Calculated properties

We ran transition-state theory on r²SCAN+rVV10 on Mo(CO)6 adsorbed on a full inhibitor layer of benzenethiol (bound by PhSH + OH* → C6H5S* + H2O; 2.7 per nm²), less one molecule per cell, on a-Al2O3 with an OH site density of 7.2 sites/nm² (1.11 nm² cell) (remark: not checked against measurements; a better pose may have been missed; one patch of a glass that a learned potential made; the slab has a lower form; with estimated vibrations) and found that its Arrhenius parameter E_a of molecular desorption at 250 °C is 0.67 eV, its log10(ν_des / s⁻¹) for desorption of the intact molecule at 250 °C is 17.6, its log10[k_des,mol (s⁻¹)] at 150 °C is 9.6, its log10[k_des,mol (s⁻¹)] at 250 °C is 11.2 and its log10[k_des,mol (s⁻¹)] at 350 °C is 12.2.
When the reaction In* + 3 CH3COOH(g) → In vacancy holding 3 H + In(CH3COO)3(g) at a top In atom (originally bonded to 5 O) on bare bixbyite In2O3(111) (1.78 nm² cell) is calculated with HSE06-D3(BJ)//r²SCAN+rVV10 (remark: r2SCAN+rVV10 missed its lab check on which materials etch), the overall reaction energy per atom removed is -0.80 eV.
We ran scalar-relativistic r²SCAN on the Al + Ru system (two neutral atoms in free space) (lowest electronic state found) and found that its energy of the second-lowest electron configuration found relative to the lowest at r = 0.7 Å is 0.63 eV, its energy of the second-lowest electron configuration found relative to the lowest at r = 0.8 Å is 0.71 eV, its energy of the second-lowest electron configuration found relative to the lowest at r = 0.9 Å is 0.15 eV, its energy of the second-lowest electron configuration found relative to the lowest at r = 1 Å is 0.87 eV, its energy of the second-lowest electron configuration found relative to the lowest at r = 1.3 Å is 0.20 eV and its energy of the second-lowest electron configuration found relative to the lowest at r = 1.4 Å is 0.47 eV.
We ran RPBE//rev-vdW-DF2 on CH3C(O)O adsorbed on Ir(111) already carrying 9.7 O adatoms per square nanometre (1.03 nm² cell) (remark: the same calculation in rev-vdW-DF2 missed its lab check on clean surfaces; the layer rearranges into a higher form than its reference, and a lower one may exist; the search may have missed a lower arrangement of the layer) and found that its formation energy referenced to gas-phase CH4, H2O and H2 is 3.40 eV and its E_ads − E_ads(clean surface), positive if weaker is 0.90 eV.
When the reaction O-H* + HfCp2Me2 → O-Hf(C5H5)2Me* + CH4 (HfCp2Me2 = bis(cyclopentadienyl)dimethylhafnium) at a full inhibitor layer of acetic acid (bound by AcOH + OH* → C2H3O2* + H2O; 3.4 per nm²), less one molecule per cell, on a-SiO2 with an OH site density of 4.1 sites/nm² (1.45 nm² cell, gas at 10 Pa) is calculated with transition-state theory on rev-vdW-DF2//r²SCAN+rVV10 (remark: not checked against measurements; one patch of a glass that a learned potential made; the slab has a lower form; with estimated vibrations), the base-10 logarithm of the per-site net rate in s⁻¹ at 150 °C, assuming no competing reactions is -1.7, the base-10 logarithm of the per-site net rate in s⁻¹ at 250 °C, assuming no competing reactions is -1.7 and the base-10 logarithm of the per-site net rate in s⁻¹ at 350 °C, assuming no competing reactions is -1.7.
When COS on clean Rh(111) (coverage 1.01 per nm², intact) is calculated with r²SCAN+rVV10 (remark: at best metastable, as a reacted form is lower in r2SCAN+rVV10), the minimum S-Rh distance between adsorbate S and surface Rh is 2.31 angstrom, the maximum adsorption-induced S–C bond length change is 0.037 angstrom and the maximum adsorption-induced C–O bond length change is -0.004 angstrom.
We ran HSE06 ΔSCF on r²SCAN+rVV10 geometries on a C atom (in C2H5S; bonded to 2 H, C and S) of reacted EtSH (split into C2H5S (on Ga) and H (on N)) on bare GaN(10-10) surface (coverage 1.01 per nm²) (remark: its lab check passed, but had no case like this; other products may be lower) and found that its C 1s BE (vs. E_vac of the adsorbate-free surface, one-point calibration to experiment) is 289.76 eV.
We ran LAK on r²SCAN geometries on a Ga atom (bonded to 4 O at 1.83 to 1.91 Å) in non-crystalline In–Ga–Zn oxide with [In]:[Ga]:[Zn] = 2:3:1 (defect-free, quenched sample 1) (remark: such values missed their lab check; a learned potential made the glass) and found that its ⁷¹Ga NMR quadrupolar coupling parameter C_Q is 20.8 MHz.
When Se substituting for Pt at the (111) coherent twin boundary in cubic Pt (space group Fm-3m) is calculated with r2SCAN meta-GGA (remark: this method missed its lab check; a lower structure may be missing), the change in fault energy per 1% of sites, estimated for a dilute random solid solution is -8.0 mJ/m².
We ran HSE06 ΔSCF on r²SCAN geometries on the H(i)-N(i) complex in m-HfO2 (charge +2, atom: Hf with 7 O at 2.02 to 2.25 Å, 1 H at 2.38 Å and 1 N at 2.45 Å, 2.4 Å from the defect) (remark: such values missed their lab check, which had only other elements; the frozen core may make Hf's shifts 10 to 20% too large) and found that its Hf 4f core-level shift (CLS) referenced to the ideal bulk crystal is 0.78 eV.
When the gas-phase reaction Nb(OEt)5 + H2O → Nb(OH)(OEt)4 + EtOH is calculated with ωB97M(2)//PBE0-D3(BJ) (remark: not checked against measurements; the saddle lies below the separated products; the reactants first form a complex; the barrier from the reactants' complex may be much higher), the one-step barrier height in enthalpy at 298 K with respect to the free reactants is -17.5 kJ mol⁻¹.
When regular Hf–O bond near the interface between amorphous In2O3 and amorphous HfO2 on top of it (2.0 Å into the amorphous HfO2 from interface 1, total charge 0, reaction: Hf-O + H2 → Hf-H + H-O) is calculated with HISS + transition-state theory with a kT/h prefactor (remark: one path at one site in one model; may include a change elsewhere in the stack; not checked against measurements), the log10 of the ZPE-corrected forward rate constant in s⁻¹ at 125 °C is 1.7, the log10 of the ZPE-corrected forward rate constant in s⁻¹ at 400 °C is 6.5, the log10(k_reverse [s⁻¹]) at 125 °C, incl. ZPE is 6.5 and the log10(k_reverse [s⁻¹]) at 400 °C, incl. ZPE is 9.4.
We ran r²SCAN with semicore states on an O atom (bonded to 3 In and 1 Ga at 1.81 to 2.49 Å) in a-InGaZnO4 model prepared by cooling at 3 K/ps (defect-free, quenched sample 1) (remark: such values missed their lab check; a learned potential made the glass; the sign means little, as η is near 1) and found that its oxygen-17 quadrupolar coupling C_Q is 3.10 MHz.
We ran DFT (PBEsol) on interstitial N at the Si-terminated CoSi2(111)/Si-terminated 3C-SiC(111) coincidence interface (one solute atom per 1.10 nm², matched at 9:13 surface cells, rotated by 13.9°, SiC strained by 1.5% and 1.5%) (remark: the same calculation in r2SCAN missed its lab check; an idealized interface, with no sites tried inside the SiC; includes a transfer of charge that parted faces wouldn't have) and found that its free-surface minus interface segregation energy per solute atom (Rice-Wang, negative = embrittling), with the solute on the SiC fracture surface is -0.86 eV.
We ran r²SCAN+rVV10 on wurtzite ZnO doped with 50% Mg on the cation sites ((0001) film at -1% biaxial strain, one quasi-random Zn24Mg24O48 cell, lowest unconstrained path found for polarization reversal in 48 formula units) and found that its volume per cation at the transition state is 23.66 Å^3, its lattice parameter ratio c/a of the transition-state structure is 1.645 and its calculated E_gap (at the transition state) is 2.39 eV.
We ran rev-vdW-DF2 on the Cl_S substitution with a neighbouring V_S on the far side of free-standing 1L 2H-WS2 (remark: not checked against measurements) and found that its E_f (q = 0) relative to Cl2 gas and α-S is 3.91 eV.
We ran PBEsol on r²SCAN+rVV10 geometries on an M-phase (P21/c) Hf0.5Zr0.5O2 (-111) film with 6 layers of metal ions and vacuum on both sides (Hf and Zr in alternate planes, bare, doped with 1 La for Hf and 1 interstitial H per 44 Å² cell, dopants in the middle layers) (remark: not checked against measurements) and found that its energy of solution of hexagonal La2O3 with uptake of H2O and formation of monoclinic HfO2 is 0.731 eV per La and its size of the change in the vacuum-level discontinuity caused by doping is 0.60 eV.
We ran PBEsol on r²SCAN+rVV10 geometries on an unsupported 6-cation-layer (010) slab cleaved from ferroelectric o-ZrO2 (Pca21) (polar axis c, at -1.5% biaxial strain, bare) (remark: not checked against measurements) and found that its surface energy (mean of both faces, relative to the equally strained crystal) is 1.78 J/m2, its energy with respect to strain-free monoclinic bulk (P21/c) is 546.8 meV per cation, its energy of the equally strained parent crystal relative to the unstrained bulk monoclinic (P21/c) phase is 64.1 meV per cation and its vacuum-level difference ΔE_vac between the two sides (absolute value) is 0.00 eV.
We ran r²SCAN+rVV10 on layered hexagonal AlN co-doped with 16.7 cat% Mg and 8.33 cat% Ta, held flat (clamped to the wurtzite phase's (0001) plane at +2% biaxial strain, one quasi-random Al36Mg8Ta4N48 cell) and found that its ECN of Al is 4.0, its average bond length l_av of Al is 1.888 angstrom, its ECN of Mg is 4.4, its average bond length l_av of Mg is 2.020 angstrom, its ECN of Ta is 4.4 and its average bond length l_av of Ta is 1.969 angstrom.
When gaseous BeMe (name: methylberyllium) is calculated with ωB97M-V//ωB97X-D3(BJ) (remark: not checked against measurements), the ionization energy without geometry relaxation is 7.64 eV, the adiabatic ionization energy is 7.62 eV, the EA (vertical) is 0.61 eV, the adiabatic electron affinity (EA_a) is 0.65 eV and the vertical photodetachment energy of the anion is 0.64 eV.
When the Ni + Te system (two neutral atoms in free space) (lowest electronic state found, spin-unrestricted) is calculated with scalar-relativistic Hartree-Fock (remark: unlike r2SCAN's), the net number of unpaired electrons at 0.35 Å is 2, the net number of unpaired electrons at 0.4 Å is 0.00, the net number of unpaired electrons at 1.2 Å is 0.00 and the net number of unpaired electrons at 2.2 Å is 4.
We ran binary-encounter-Bethe (BEB) theory on Hartree-Fock orbitals with an ωB97M-V threshold on gaseous OF2 (name: oxygen difluoride) (remark: not checked against measurements) and found that its total electron impact ionisation cross-section at 15 eV is 0.0600 Å², its total electron impact ionisation cross-section at 20 eV is 0.295 Å², its total electron impact ionisation cross-section at 30 eV is 1.26 Å², its total electron impact ionisation cross-section at 50 eV is 2.53 Å², its total electron impact ionisation cross-section at 70 eV is 3.15 Å² and its total electron impact ionisation cross-section at 100 eV is 3.50 Å².
We ran ωB97M(2)//PBE0-D3(BJ) on the gas-phase reaction N2H4 → NH2NH + H (remark: not checked against measurements) and found that its reaction enthalpy Δ_rH at T = 298 K is 342.4 kJ mol⁻¹.
When a Zn atom (bonded to 4 O; to 5 O without the defect; 2.23 Å from the defect) at interstitial H (charge +1; as a hydroxyl; nearest metals Zn at 2.2 Å, Zn at 2.4 Å, Zn at 2.5 Å, Ga at 2.5 Å and In at 2.7 Å) in amorphous In-Ga-Zn oxide (In:Ga:Zn = 1:1:2) is calculated with HSE06 on r²SCAN geometries (remark: such values missed their lab check; a learned potential made the glass; the sign means little, as η is near 1), the ⁶⁷Zn quadrupole coupling constant (C_Q) is -24.0 MHz.
When the reaction P-O + NH3 → P-NH2 + H-O of one molecule with one P-O bond in borophosphosilicate glass (BPSG) with 3 B and 2 P atoms per 14 Si atoms (Si28B6P4O75 cell) (at one 1.56 Å bond picked for a low transition state, with the attacked P bonded to 4 O, and the leaving O to 1 B and 1 P at an angle of 110° to the bond) is calculated with PBE0-D3(BJ) on r²SCAN+rVV10 geometries (remark: barely checked against measurements; the glass is a bond-switching model; other bonds change too; probably about 0.2 eV too low, to judge by coupled cluster on molecules; the highest of 2 saddles; includes a lasting rearrangement of the glass), the E(TS) − E(free molecule) − E(empty glass) is 0.95 eV.
We ran r²SCAN+rVV10 on Si(100)-(2×1), with one H on each dimer atom, after adsorbing 5.1 HF per nm² (1.18 nm² cell) (remark: a rebuilt layer, which a real surface needn't reach; from a provisional projection) and found that its average back-bond ICOHP to Si before surface modification (bonds that stay intact, surface Si that receives 1 added H) is -5.39 eV and its mean ICOHP per intact Si–Si back bond in the modified surface, surface Si carrying 1 added H is -5.47 eV.
We ran HSE06 hybrid DFT on an O vacancy with 2 added H near the a-SiO2/a-InGaZnO4 interface (model 2) (1.8 Å into the amorphous SiO2 from interface 2) (remark: one site in one model; the passivant doesn't stay bonded at the defect; its depth differs with its charge) and found that its net spin moment of the cell at charge +4 is 0.00 Bohr magnetons.
We ran ωB97M-V/C-PCM//B3LYP-D4 on the reaction of HCl with Ti(OH)3–OTi(OH)3 (model compound for TiO2) that cleaves the Ti–O linkage in aqueous solution (3 further explicit waters, etchant at 1 mol/L, its parts already together, a path on which the metal first binds the new group) (remark: this method missed its lab check; includes the metal's uptake of water; the metal may hold too few waters; forms with a further bridge, which can be much lower, were left out) and found that its relative free energy of the product complex (PC) at 25 °C, with the sum of the isolated reactants set to zero is 26.1 kJ mol⁻¹.
We ran r2SCAN meta-GGA on Ag(i) in 4H-CSi (net spin 1 μB at charge 0 and 0 μB at charge -1, in a metastable form at charge -1) (remark: one charge is never the lowest (negative U); such barriers missed their lab check, and real ones can be far lower) and found that its classical thermal barrier for electron capture from the 1D configuration-coordinate model, starting charge state 0 is 0.00 eV, its Marcus activation energy for electron capture by the defect in charge state 0 is 0.00 eV and its Marcus activation energy for hole capture by the defect in charge state -1 is 1.80 eV.
When transition state 2 for aqueous-phase rupture of the Si–N bond by H₂O with HF assistance in a Si(NH2)2F-NHSiH3 cluster representing silicon nitride (3 further explicit waters, etchant at 1 mol/L, associative path; at this point: 3 H transfers) is calculated with B3LYP-D4/C-PCM, the Si(central)–N(leaving) bond length is 1.727 angstrom and the imaginary frequency magnitude is 376 cm-1.
When the gas-phase dissociation MoCpCl2 → MoCl2 + Cp is calculated with r²SCAN-D4//ωB97X-D3(BJ) (remark: not checked against measurements), the bond strength (BDE, 0 K) is 3.67 eV.
When the reaction Si-N + HBr → Si-Br + H-N of one molecule with one Si-N bond in hydrogenated amorphous silicon carbonitride (SiCN:H) with 39% H (modelled as Si36N22C28H54) (at one 1.77 Å bond picked as typical, with the attacked Si bonded to 3 N and 1 C, and the leaving N to 3 Si at angles of 118° and 122° to the bond) is calculated with rev-vdW-DF2 on r²SCAN+rVV10 geometries (remark: not checked against measurements; the glass is a bond-switching model; the molecule is no longer intact at the start), the pre-reactive complex energy relative to the separated reactants (free molecule and empty glass) is -0.71 eV.